First-principles data

Within HSE06-D3(BJ)//r2SCAN+rVV10, the reaction SiH2(g) + CH3* → CH2(SiH3)* (insertion in a surface bond) at a surface Si atom on otherwise H-covered 3C-SiC(001)-2×1 (a neighbouring Si bears H, 1.52 nm² cell) (remark: not checked against measurements; a structure isn't fully relaxed) is found to have an apparent barrier referenced to separated reactants of 0.25 eV.
The reaction Si-N + H2 → Si-H + H-N of one molecule with one Si-N bond in Hf₂Si₂O₅N₂ glass (for a single 1.71 Å bond selected for its low transition-state energy, attacked Si coordinated by 2 O and 2 N, leaving N by 1 Si and 3 Hf at 84°, 123° and 134° to that bond) was studied in rev-vdW-DF2 on r2SCAN+rVV10 geometries (remark: barely checked against measurements; a learned potential made the glass; other bonds change too; probably about 0.2 eV too low, to judge by coupled cluster on molecules; the search is unsure in glasses with a metal; the attacked bond doesn't fully break; a higher saddle may lie on the way), where its saddle-point energy (isolated molecule + pristine glass taken as zero) equals 1.40 eV and its activation energy relative to the molecule's lowest-energy state next to the bond equals 1.26 eV.
Within rev-vdW-DF2 on r2SCAN+rVV10 geometries, the reaction Si-CH3 + H2S → Si-SH + CH4 of one molecule with one Si-CH3 bond in hydrogenated amorphous silicon-carbon alloy (a-SiC:H) with 42 at.% H (model composition Si₄₀C₄₄H₆₀) (for cleavage of one typical Si–C bond of length 1.89 Å, Si center bound to 4 C, departing C bound to 3 H and 1 Si, angles at C of 111°, 111° and 112° to the bond) (remark: barely checked against measurements; the glass is a bond-switching model; probably about 0.2 eV too low, to judge by coupled cluster on molecules) is found to have a saddle-point energy (isolated molecule + pristine glass taken as zero) of 2.40 eV and an activation energy relative to the molecule's lowest-energy state next to the bond of 1.53 eV.
The reaction Si-O + H2S → Si-SH + H-O of one molecule with one Si-O bond in amorphous SiOC (9 at.% C, no H, modeled as Si₄₂C₁₀O₆₄) (attack on the Si of one SiO4 unit, at a 1.67 Å bond selected for a low-lying TS and product, leaving O shared by 2 Si at an angle of 133°) was studied in rev-vdW-DF2 on r2SCAN+rVV10 geometries (remark: barely checked against measurements; the glass is a bond-switching model; probably about 0.2 eV too low, to judge by coupled cluster on molecules), where its saddle-point energy (isolated molecule + pristine glass taken as zero) equals 0.54 eV and its activation energy relative to the molecule's lowest-energy state next to the bond equals 1.00 eV.
Within rev-vdW-DF2 on r2SCAN+rVV10 geometries, the reaction As-As + HF → As-F + H-As of one molecule with one As-As bond in As₂Se₃ glass (bond length 2.46 Å at one typical site, As under attack bonded to 2 Se and 1 As, leaving As to 2 Se and 1 As, inclined 88° and 105° to the bond) (remark: barely checked against measurements; a learned potential made the glass; probably about 0.2 eV too low, to judge by coupled cluster on molecules; the highest of 2 saddles) is found to have a saddle-point energy (isolated molecule + pristine glass taken as zero) of 1.43 eV and an activation energy relative to the molecule's lowest-energy state next to the bond of 1.84 eV.
Within PBE0-D3(BJ) on r2SCAN+rVV10 geometries, the reaction Si-H + HBr → Si-Br + H2 of one molecule with one Si-H bond in a-SiCN:H with 21 at.% H (modeled as Si₄₆N₃₂C₂₆H₂₈) (single 1.5 Å bond chosen as typical, d(Si–H) = 1.50 Å and d(Si–C) = 1.82, 1.84, 1.88 Å at the attacked Si, leaving H coordinated to 1 Si) (remark: barely checked against measurements; the glass is a bond-switching model; other bonds change too; this glass's gap and easiest reactions may be those of defects; probably about 0.2 eV too low, to judge by coupled cluster on molecules) is found to have a saddle-point energy (isolated molecule + pristine glass taken as zero) of 1.30 eV and an activation energy relative to the molecule's lowest-energy state next to the bond of 0.46 eV.
The reaction La-O + NH3 → La-NH2 + H-O of one molecule with one La-O bond in La₂Si₂O₇ glass (3-bond average, typical sites) was studied in PBE0-D3(BJ) on r2SCAN+rVV10 geometries (remark: barely checked against measurements; a learned potential made the glass; probably about 0.2 eV too low, to judge by coupled cluster on molecules; the search is unsure in glasses with a metal; at some sites the attacked bond doesn't fully break; a higher saddle may lie on the way; at some sites it includes a lasting rearrangement of the glass; at some sites a higher saddle may lie on the way), where its saddle-point energy (isolated molecule + pristine glass taken as zero) equals 1.58 eV.
The reaction Si-O + NH3 → Si-NH2 + H-O of one molecule with one Si-O bond in CaMgSi₂O₆ glass (minimum over the sampled bonds of this type) was studied in r2SCAN+rVV10 (remark: barely checked against measurements; a learned potential made the glass; probably about 0.2 eV too low, to judge by coupled cluster on molecules; the search is unsure in glasses with a metal), where its saddle-point energy (isolated molecule + pristine glass taken as zero) equals 1.05 eV.
Within rev-vdW-DF2//r2SCAN+rVV10, the reaction O-H* + Si2Cl6 → O-Si(SiCl3)Cl2* + HCl (first ligand exchange; SiCl3 = trichlorosilyl) on dried amorphous SiO2, with strained, exposed Si and 1.4 free OH per nm² (in-plane supercell area of 1.45 nm²) (remark: r2SCAN+rVV10 missed its lab check on barriers; one patch of a glass that a learned potential made) is found to have an E(TS) − E(separated reactants) of 0.15 eV and a back-reaction barrier from the surface-bound products of 0.58 eV.
Within r2SCAN on r2SCAN+rVV10 geometries, the reaction Ge-S + HCl → Ge-Cl + H-S of one molecule with one Ge-S bond in GeS₂ glass (one site chosen for a low-lying TS, d(Ge–S) = 2.34 Å, ∠Ge–S–Ge = 83°, 2 S on the attacked Ge, 2 Ge on the leaving S) (remark: barely checked against measurements; a learned potential made the glass; probably about 0.2 eV too low, to judge by coupled cluster on molecules) is found to have a saddle-point energy (isolated molecule + pristine glass taken as zero) of 0.38 eV and an activation energy relative to the molecule's lowest-energy state next to the bond of 0.19 eV.
Within r2SCAN on r2SCAN+rVV10 geometries, the reaction Si-O + HBr → Si-Br + H-O of one molecule with one Si-O bond in Si₂₈B₆P₄O₇₅ model of BPSG with three B and two P for every 14 Si (one bond chosen as representative, 1.62 Å long, coordination 4 O at the attacked Si and 2 Si at the leaving O, angle at that O 142°) (remark: barely checked against measurements; the glass is a bond-switching model; probably about 0.2 eV too low, to judge by coupled cluster on molecules; the attacked bond doesn't fully break) is found to have a saddle-point energy (isolated molecule + pristine glass taken as zero) of 1.97 eV and an activation energy relative to the molecule's lowest-energy state next to the bond of 2.20 eV.
Within PBE0-D3(BJ) on r2SCAN+rVV10 geometries, the reaction Zn-O + H2S → Zn-SH + H-O of one molecule with one Zn-O bond in InGaZnO₄ glass (one representative bond (d = 1.92 Å), attacked Zn with 4 O neighbours, leaving O with 1 Ga, 1 Zn and 1 In neighbours at 110° and 113° to the bond) (remark: barely checked against measurements; a learned potential made the glass; other bonds change too; probably about 0.2 eV too low, to judge by coupled cluster on molecules; the search is unsure in glasses with a metal) is found to have a saddle-point energy (isolated molecule + pristine glass taken as zero) of 4.01 eV and an activation energy relative to the molecule's lowest-energy state next to the bond of 0.31 eV.
The reaction Si-O + H2S → Si-SH + H-O of one molecule with one Si-O bond in HfSiO₄ glass (minimum over the sampled bonds of this type) was studied in r2SCAN on r2SCAN+rVV10 geometries (remark: barely checked against measurements; a learned potential made the glass; probably about 0.2 eV too low, to judge by coupled cluster on molecules; the search is unsure in glasses with a metal; the molecule may have easier ways to react; the attacked bond doesn't fully break; a higher saddle may lie on the way), where its saddle-point energy (isolated molecule + pristine glass taken as zero) equals 0.48 eV.
The reaction W-O + HF → W-F + H-O of one molecule with one W-O bond in WO₃ glass (one bond chosen as representative, 1.93 Å long, coordination 6 O at the attacked W and 2 W at the leaving O, angle at that O 109°) was studied in PBE0-D3(BJ) on r2SCAN+rVV10 geometries (remark: barely checked against measurements; a learned potential made the glass; its cells are open ones, with large voids; probably about 0.2 eV too low, to judge by coupled cluster on molecules; the search is unsure in glasses with a metal; the attacked bond doesn't fully break), where its saddle-point energy (isolated molecule + pristine glass taken as zero) equals 0.59 eV and its activation energy relative to the molecule's lowest-energy state next to the bond equals 0.98 eV.
The reaction Ge-Ge + HF → Ge-F + H-Ge of one molecule with one Ge-Ge bond in amorphous GeSe (at one 2.59 Å bond picked for a low transition state, with the attacked Ge bonded to 2 Se and 1 Ge, and the leaving Ge to 3 Se and 1 Ge at angles of 107°, 116° and 122° to the bond) was studied in rev-vdW-DF2 on r2SCAN+rVV10 geometries (remark: barely checked against measurements; a learned potential made the glass; probably about 0.2 eV too low, to judge by coupled cluster on molecules), where its saddle-point energy (isolated molecule + pristine glass taken as zero) equals 0.41 eV and its activation energy relative to the molecule's lowest-energy state next to the bond equals 0.50 eV.
Within rev-vdW-DF2 on r2SCAN+rVV10 geometries, the reaction Si-O + H2S → Si-SH + H-O of one molecule with one Si-O bond in porous organosilicate glass (SiCOH) with a CH3:Si ratio of 2:3 (Si₂₇C₁₈O₄₅H₅₄ model) (single site chosen for low product energy, bond length: 1.63 Å, attacked Si coordination: 3 O + 1 C, leaving O coordination: 2 Si, bond angle at that O: 151°) (remark: barely checked against measurements; the glass is a bond-switching model; probably about 0.2 eV too low, to judge by coupled cluster on molecules) is found to have a saddle-point energy (isolated molecule + pristine glass taken as zero) of 1.48 eV and an activation energy relative to the molecule's lowest-energy state next to the bond of 1.88 eV.